Simulation summary

Ga2N5Sc3 (C2/m, #12), (001) face, 4.9 Å film
functional: DFT (PBEsol)
surface energy: 1.98 J/m2

GeIrPtSi (P21/m, #11), (010) face, 3.6 Å film
functional: revPBE
remark: doubtful: it includes the strain energy of another functional's geometry
surface energy: 1.17 J/m2

Cu4Pt (Immm, #71), (001) face, 13.2 Å film
functional: MACE-MPA-0 (machine-learned potential)
surface energy: 1.62 J/m2

Cd2Mg3O5 (Immm, #71), (010) face, 4.4 Å film
functional: r2SCAN+D3(BJ)-ATM
surface energy: 1.00 J/m2

CoCuNi (Imm2, #44), (100) face, 4.9 Å film
functional: optB88-vdW
remark: doubtful: it includes the strain energy of another functional's geometry
surface energy: 2.62 J/m2

MnP-type PtSi, (001) face, 5.9 Å film
functional: rev-vdW-DF2
remark: doubtful: it includes the strain energy of another functional's geometry
surface energy: 1.73 J/m2

MoNiSi (F-43m, #216), (110) face, 4.0 Å film
functional: MACE-MPA-0 (machine-learned potential)
surface energy: 1.70 J/m2

Ga6AsP2Sb3 (P31m), (10-10) surface, 18.7 Å film
functional: r2SCAN meta-GGA
remark: doubtful: it includes the strain energy of another functional's geometry
surface energy: 0.43 J/m2

2H-GaP, (10-10) face, 13.5 Å film
functional: PET-OMat-S (machine-learned potential)
surface energy: 0.65 J/m2
observed: GaP (F-43m): surface energy 1.5 J/m² (single crystal, (110) face, indentation bend fracture)

BCo (Pnma, #62), (001) face, 5.8 Å film
functional: MACE-MPA-0 (machine-learned potential)
surface energy: 2.54 J/m2

anatase O2Ti, (110) face, 5.4 Å film
functional: DFT (PBE)
surface energy: 0.88 J/m2
observed: O2Ti (anatase, I41/amd): mean surface energy 0.74 J/m² (anhydrous surface)

B2 FeCo (Pm-3m), (110) surface, 16.1 Å film
functional: DFT (PBE)
surface energy: 2.27 J/m2

Al2CoIr (Fm-3m, #225), (110) face, 16.5 Å film
functional: RPBE
remark: doubtful: it includes the strain energy of another functional's geometry
surface energy: 1.69 J/m2

O2Si (Cc, #9), (010) face, 13.2 Å film
functional: DFT-LDA
remark: doubtful: it includes the strain energy of another functional's geometry
surface energy: 1.96 J/m2
observed: O2Si (amorphous): mean surface energy 0.26 J/m² (siloxane (Si-O-Si) surface)

CoFe4 (I4/m, #87), (110) face, 4.5 Å film
functional: PET-OMat-S (machine-learned potential)
surface energy: 2.58 J/m2

CN2Ti3 (P-3m1, #164), (10-10) face, 5.2 Å film
functional: DFT (PBEsol)
surface energy: 3.38 J/m2

rocksalt BrNa (Fm-3m, #225), (001) face, 11.8 Å film
functional: DFT (PBEsol)
surface energy: 0.14 J/m2
observed: surface energy 0.178 J/m² ((001) face, extrapolated to 0 K, cleavage or contact angle)

Al2GaIn2P5 (R3m, #160), (11-20) face, 8.0 Å film
functional: r2SCAN+SOC
remark: doubtful: it includes the strain energy of another functional's geometry
surface energy: 0.80 J/m2

rocksalt PbSe (Fm-3m, #225), (001) face, 9.3 Å film
functional: r2SCAN meta-GGA
remark: doubtful: it includes the strain energy of another functional's geometry
surface energy: 0.28 J/m2

cubic AsB (F-43m, #216), (110) face, 11.9 Å film
functional: DFT (PBE)
surface energy: 1.47 J/m2

BaTe4Th (C2/m, #12), (110) face, 11.4 Å film
functional: r2SCAN+D4
remark: doubtful: it includes the strain energy of another functional's geometry
surface energy: 0.61 J/m2

TiGa3 (Pm-3m), (111) surface, 4.5 Å film
functional: r2SCAN+SOC
remark: doubtful: it includes the strain energy of another functional's geometry
surface energy: 0.94 J/m2

C49 Si2Ti, (001) face, 7.2 Å film
functional: DFT-LDA
remark: doubtful: it includes the strain energy of another functional's geometry
surface energy: 1.98 J/m2

Rb2S3 (Cmc21), (100) surface, 3.8 Å film
functional: PET-OMAD-S (machine-learned potential)
surface energy: 0.26 J/m2

N5Sc3Y2 (Immm, #71), (010) face, 7.0 Å film
functional: DFT (PBEsol)
surface energy: 1.21 J/m2

AlInN2 (P3m1, #156), (11-20) face, 6.6 Å film
functional: PET-MAD-S 1.6+D3(BJ) (machine-learned potential)
surface energy: 1.77 J/m2

Cu2ZnPbS4 (I-4), (100) surface, 13.9 Å film
functional: revPBE+D3(BJ)
remark: doubtful: it includes the strain energy of another functional's geometry
surface energy: 1.05 J/m2

Al4As3F3 (Cm, #8), (010) face, 7.9 Å film
functional: DFT-LDA
remark: doubtful: it includes the strain energy of another functional's geometry
surface energy: 0.72 J/m2

Co2HfSb2Ti (R3m, #160), (11-20) face, 8.4 Å film
functional: DFT (PBEsol)
surface energy: 2.00 J/m2

Ca4P2O (I4/mmm), (100) surface, 4.5 Å film
functional: r2SCAN+rVV10
surface energy: 0.89 J/m2

Ni2GeSi (Pmm2), (110) surface, 6.9 Å film
functional: DFT (PBE)
surface energy: 0.78 J/m2

AlBi2In (R-3m, #166), (11-20) face, 6.4 Å film
functional: DFT (PBE)
surface energy: 0.41 J/m2